Computed values

r2SCAN+rVV10 predicts that beryllium sulfide (111)B on Al5C3N(0001) has a separation work of 2.10 J/m2, a shortest film–substrate distance of 1.80 Å and an interface dipole of 1.11 eV.